First-principles data

Within r2SCAN, monoclinic Nb3AsP2 in C2, no. 5 is found to have a maximum distance from As to its first-shell neighbors of 2.615 angstrom. Al3GaSb2As2 in Fmm2 (+1.6% biaxial strain in the (001) plane) was studied in PBE, where its maximum distance from As to its first-shell neighbors equals 2.565 angstrom and its perpendicular strain ε⊥ along the (001) normal equals -1.481 %. Within PBE, monoclinic ordered NbAs0.5P0.5 in Pc, no. 7 (-0.75% isotropic strain within the (001) plane) is found to have a maximum distance from As to its first-shell neighbors of 2.605 angstrom and a perpendicular strain ε⊥ along the (001) normal of 0.712 %. AsI3 in R-3 (at 1 GPa) was studied in r²SCAN+D3(BJ) (remark: doubtful), where its maximum distance from As to its first-shell neighbors equals 2.966 angstrom and its volume change equals -8.477 %. monoclinic AsPN2Cl4 in Cm, no. 8 (+4.5% strain applied along the [010] axis) was studied in PBE+D3(BJ), where its maximum distance from As to its first-shell neighbors equals 1.753 angstrom and its mean transverse strain ε_trans equals 0.001 %. Within PBEsol, orthorhombic SnZnPAs in I212121, no. 24 (-0.75% strain applied along the [001] axis) is found to have a maximum distance from As to its first-shell neighbors of 2.599 angstrom and a mean transverse strain ε_trans of 0.256 %. monoclinic ordered In0.5Ga0.5As0.5Sb0.5 in Pm, no. 6 (-1.5% isotropic strain within the (010) plane) was studied in PBEsol, where its maximum distance from As to its first-shell neighbors equals 2.638 angstrom and its perpendicular strain ε⊥ along the (010) normal equals 1.159 %. Within PBEsol, monoclinic ordered GaAs0.75Sb0.25 in Cm, no. 8 (+1.5% isotropic strain within the (001) plane) is found to have a maximum distance from As to its first-shell neighbors of 2.504 angstrom and a perpendicular strain ε⊥ along the (001) normal of -1.177 %. orthorhombic InTlAsBr in Fmmm, no. 69 (+2% isotropic strain within the (100) plane) was studied in PBEsol, where its maximum distance from As to its first-shell neighbors equals 2.646 angstrom and its perpendicular strain ε⊥ along the (100) normal equals -1.182 %. Within PBEsol, orthorhombic TaCu3As2I2 in Cmm2, no. 35 is found to have a maximum distance from As to its first-shell neighbors of 2.464 angstrom. Within PBEsol, Mn3WP2As2 in Pm (+3.6% biaxial strain in the (001) plane) is found to have a maximum distance from As to its first-shell neighbors of 2.868 angstrom and a perpendicular strain ε⊥ along the (001) normal of -2.935 %. Within PBE, orthorhombic Cu3AsP2Cl2 in Fmm2, no. 42 (at 4.5 GPa) is found to have a maximum distance from As to its first-shell neighbors of 2.292 angstrom and a volume change of -7.970 %. MgVAsO6 in Cm (at 4.5 GPa) was studied in r2SCAN, where its maximum distance from As to its first-shell neighbors equals 1.931 angstrom and its volume change equals -15.27 %. Within PBEsol, In4P3As in Amm2 (+1% uniaxial strain along [001]) is found to have a maximum distance from As to its first-shell neighbors of 2.614 angstrom and a mean transverse strain ε_trans of -0.353 %. Within PBEsol, NbMo3As4 in Pm (+0.5% biaxial strain in the (001) plane) is found to have a maximum distance from As to its first-shell neighbors of 3.001 angstrom and a perpendicular strain ε⊥ along the (001) normal of -0.493 %. Within PBE, monoclinic Au2AsPO8 in C2, no. 5 (+1.5% isotropic strain within the (001) plane) is found to have a maximum distance from As to its first-shell neighbors of 1.738 angstrom and a perpendicular strain ε⊥ along the (001) normal of -1.324 %. Within PBEsol, Ba3B2As4 in P212121 is found to have a maximum distance from As to its first-shell neighbors of 1.874 angstrom. Within PBEsol, La2GaAl2As in Imm2 (+2.4% biaxial strain in the (001) plane) is found to have a maximum distance from As to its first-shell neighbors of 2.536 angstrom and a perpendicular strain ε⊥ along the (001) normal of -1.448 %. orthorhombic In3P2As in Pmm2, no. 25 (+2% isotropic strain within the (001) plane) was studied in r2SCAN, where its maximum distance from As to its first-shell neighbors equals 2.648 angstrom and its perpendicular strain ε⊥ along the (001) normal equals -2.232 %. orthorhombic manganese arsenide MnAs in Pnma, no. 62 (-0.5% isotropic strain within the (001) plane) was studied in PBEsol, where its maximum distance from As to its first-shell neighbors equals 2.535 angstrom and its perpendicular strain ε⊥ along the (001) normal equals 0.419 %. orthorhombic ordered Ta0.5Nb0.5As0.5P0.5 in Imm2, no. 44 (-1% isotropic strain within the (001) plane) was studied in PBE, where its maximum distance from As to its first-shell neighbors equals 2.619 angstrom and its perpendicular strain ε⊥ along the (001) normal equals 1.010 %. monoclinic barium gallium arsenide BaGa2As2 in P21/c, no. 14 (+2.4% isotropic strain within the (001) plane) was studied in PBE, where its maximum distance from As to its first-shell neighbors equals 2.632 angstrom and its perpendicular strain ε⊥ along the (001) normal equals -2.317 %. Within PBEsol, orthorhombic gallium aluminum arsenide GaAl2As3 in Imm2, no. 44 (at 4.5 GPa) is found to have a maximum distance from As to its first-shell neighbors of 2.415 angstrom and a volume change of -5.419 %. monoclinic FeAsS in P21/c, no. 14 (-1.5% isotropic strain within the (001) plane) was studied in PBEsol, where its maximum distance from As to its first-shell neighbors equals 2.375 angstrom and its perpendicular strain ε⊥ along the (001) normal equals 0.595 %. Within PBE, monoclinic ordered Ga0.25Al0.75As in P2/m, no. 10 (-1% isotropic strain within the (100) plane) is found to have a maximum distance from As to its first-shell neighbors of 2.703 angstrom and a perpendicular strain ε⊥ along the (100) normal of 0.864 %. monoclinic In5N2As3 in C2, no. 5 (-1% isotropic strain within the (001) plane) was studied in PBEsol, where its maximum distance from As to its first-shell neighbors equals 2.642 angstrom and its perpendicular strain ε⊥ along the (001) normal equals 0.989 %. orthorhombic In3N2As in Imm2, no. 44 (+2% isotropic strain within the (001) plane) was studied in PBEsol, where its maximum distance from As to its first-shell neighbors equals 2.624 angstrom and its perpendicular strain ε⊥ along the (001) normal equals -2.708 %. monoclinic ordered In0.25Ga0.5Al0.25As in Cm, no. 8 (+0.75% strain applied along the [001] axis) was studied in LDA, where its maximum distance from As to its first-shell neighbors equals 2.603 angstrom and its mean transverse strain ε_trans equals -0.192 %. monoclinic ordered In0.75Al0.25Sb0.75As0.25 in Pm, no. 6 (+2.4% strain applied along the [010] axis) was studied in PBE, where its maximum distance from As to its first-shell neighbors equals 2.736 angstrom and its mean transverse strain ε_trans equals -0.698 %. Within PBEsol, monoclinic ordered In0.875Ga0.125As0.75Sb0.25 in Pm, no. 6 (-0.8% isotropic strain within the (100) plane) is found to have a maximum distance from As to its first-shell neighbors of 2.679 angstrom and a perpendicular strain ε⊥ along the (100) normal of 0.616 %. Within PBEsol, monoclinic Ni3Co3P2As4 in Cm, no. 8 (+1.6% isotropic strain within the (010) plane) is found to have a maximum distance from As to its first-shell neighbors of 2.469 angstrom and a perpendicular strain ε⊥ along the (010) normal of -1.633 %. Within r2SCAN, monoclinic ordered Ga0.75Al0.25P0.25As0.75 in Cm, no. 8 (+2.4% isotropic strain within the (010) plane) is found to have a maximum distance from As to its first-shell neighbors of 2.518 angstrom and a perpendicular strain ε⊥ along the (010) normal of -1.126 %.